Simulation summary

Calculations on tetragonal Sr2Ag2SeTeF2 (space group P4mm, no. 99) with rSCAN (remark: doubtful: it includes the strain energy of another functional's geometry) yield an energy of formation of -2.19 eV/atom.